DFT results

Au2ScZr in #99
functional: RPA@r2SCAN
remark: doubtful: the cell and its end members may not have kept one structure
alloy formation enthalpy from the P4/nmm parent compounds ZrAu and ScAu: 39.44 meV/atom